Calculated properties

* N3 Sr1 W1 [C2/m]: DFT (r2SCAN) ρ_calc 6.43 g cm⁻³, decomposition energy (negative if stable) 220 meV per atom, cohesive energy 5.48 eV per atom
* orthorhombic Mn2B: DFT (r2SCAN) formation energy per atom -0.28 eV per atom; vs experimental value: Mn2B (tetragonal, I4/mcm): formation enthalpy -91.6 kJ/mol (298 K)
* Ti2Cu2Be15 [R-3m]: DFT (r2SCAN) magnetic moment 0.00 μB/atom
* cubic CsK2Sb: hybrid DFT (HSE06) computed smallest direct gap 1.77 eV, computed E_g^SOC 1.59 eV; vs experimental value: band gap 1.0 eV (cubic, AlCu2Mn type, p-type), band gap 1.0 eV (cubic, p-type photocathode)
* CeScSi-type TbTiGe: DFT (r2SCAN) shear modulus G 59 GPa, E 145 GPa
* Ag2 Ga1 In1 Se2 Te2 [C2]: DFT (r2SCAN) magnetic moment 0.00 μB/atom
* Ti4CN [P21/c], (111) surface: DFT (r2SCAN) work function Φ 2.86 eV
* Al2 Mg3 Se6 [R-3m]: hybrid DFT (HSE06) computed smallest direct gap 2.18 eV
* O2 Ti5 [C2/c]: DFT (r2SCAN) bulk modulus B 177 GPa
* HgCo2S4 [Fd-3m], (311) surface, no spin: r2SCAN+rVV10 E_surf 1.11 J/m^2
* fcc Au: DFT (r2SCAN) formation energy per atom 0.00 eV per atom
* Ca3 Ga2 O6 [P21/c]: hybrid DFT (HSE06) computed band gap E_g 4.37 eV
* Al3 Fe1 Tc2 [Pmmm], (103) surface plane: DFT (r2SCAN) E_surf 1.94 J/m^2
* Hf1 Mn1 Sb2 [P-3m1]: DFT-PBEsol shear modulus G 47 GPa, E 116 GPa
* LiMgAlH6 [P63]: DFT (r2SCAN) (remark: the crystal is unstable) decomposition energy per H2 released -0.24 eV per molecule
* half-Heusler TiPdGe: hybrid DFT (HSE06) formation energy per atom -0.72 eV per atom
* Sc3OsC4 [Immm]: DFT (r2SCAN) ρ_calc 6.72 g cm⁻³, decomposition energy (negative if stable) 2 meV per atom, cohesive energy 6.88 eV per atom, density of states at the Fermi energy 0.28 per eV per atom
* Na1 Np1 O4 [Cmmm]: DFT (r2SCAN) computed band gap E_g 1.28 eV
* Ge1 In2 N4 Zn1 [I-42m]: DFT (r2SCAN) ρ_calc 6.57 g cm⁻³, decomposition energy (negative if stable) 47 meV per atom, cohesive energy 3.83 eV per atom
* Mg4 S1 Se3 [R3m]: DFT (r2SCAN) formation energy per atom -1.50 eV per atom
* Mg3 N2 [P-3m1]: DFT (r2SCAN) atomic volume 11.4 Å3/atom
* Sr3Sc2O6 [I4/mmm]: DFT (r2SCAN) ρ_calc 4.51 g cm⁻³, decomposition energy (negative if stable) 35 meV per atom, cohesive energy 6.14 eV per atom
* Li4 P3 Sr1 [I4/mmm]: derived from ABINIT (r2SCAN) and from the RPA on the volume (on r2SCAN's orbitals) relative contraction on going to the RPA 1.5 %
* Ti3Ge2 [P4/mbm]: ab initio molecular dynamics (r2SCAN, at a learned potential's melting point) ρ_liq at the calculated T_m (AIMD) 5.24 g cm⁻³, liquid-phase diffusion constant ⟨D⟩ averaged over all atoms at the computed melting point, from DFT-MD 1.3 10⁻⁵ cm²/s, electronic DOS at E_F of the melt from ab initio molecular dynamics at the calculated melting temperature 0.86 per eV and atom